DFT (PBEsol) predicts that Ba2Sr2Ti2Se5S3 (space group P1) (remark: doubtful) has a hole effective mass (harmonic mean over directions) of 1.342 m0.

DFT (LDA) predicts that YScAlN3 (space group P3m1) (remark: doubtful: the gap is so narrow that the bands may be inverted) has a hole effective mass (harmonic mean over directions) of 0.414 m0.

DFT (PBEsol) gives Cu2CdSiSeSTe2 (space group P1) a hole effective mass (harmonic mean over directions) of 0.176 m0, a GH of 25.07 GPa, an isotropic Young's modulus in the Voigt–Reuss–Hill (VRH) scheme of 66.66 GPa, a highest phonon frequency at q = 0 for the cell used in the calculation of 437.6 cm^-1, an alloy formation enthalpy from the C2 parent compounds Cu2CdSiS2Te2 and Cu2CdSiSe2Te2 of 0.289 meV atom⁻¹ and a Poisson's ratio (Hill) of 0.330.

DFT (PBEsol) predicts that Fr2BaSrF6 (space group Fm-3m) (remark: doubtful) has a hole effective mass (harmonic mean over directions) of 1.418 m0.

r2SCAN+rVV10 gives Sc2GeSb2Te7 (space group P-3m1) a hole effective mass (harmonic mean over directions) of 0.517 m0.

SOGGA predicts that CaSF (space group C2/m) (remark: doubtful) has a hole effective mass (harmonic mean over directions) of 1.043 m0.

DFT (r2SCAN) predicts that Mg2Zn4Se5Te (space group P3) has a hole effective mass (harmonic mean over directions) of 0.382 m0 and a highest phonon frequency at q = 0 for the cell used in the calculation of 289.5 cm^-1.

PBEsol+D3(BJ) gives Mg3HgS2SeTe (space group Cm) (remark: doubtful) a hole effective mass (harmonic mean over directions) of 0.540 m0.

rVV10 predicts that InGaSSe2 (space group R3m) (remark: doubtful: the gap is so narrow that the bands may be inverted) has a hole effective mass (harmonic mean over directions) of 0.512 m0.

DFT (r2SCAN) gives BeZn3Te3S (space group Cm) a hole effective mass (harmonic mean over directions) of 0.297 m0, a highest phonon frequency at q = 0 for the cell used in the calculation of 483.4 cm^-1 and an alloy formation enthalpy from the I-42m parent compounds BeZn3Te4 and BeZn3S4 of 34.89 meV atom⁻¹.

DFT (LDA) gives ScSeH (space group P-6m2) a hole effective mass (harmonic mean over directions) of 0.075 m0, a GH of 88.84 GPa, an isotropic Young's modulus in the Voigt–Reuss–Hill (VRH) scheme of 209.8 GPa, an elastic stiffness constant C11 of 221.7 GPa and an elastic stiffness constant C12 of 56.44 GPa.

DFT (PBEsol) gives Fr2Cd2BrCl5 (space group Amm2) a hole effective mass (harmonic mean over directions) of 1.146 m0 and a highest phonon frequency at q = 0 for the cell used in the calculation of 240.9 cm^-1.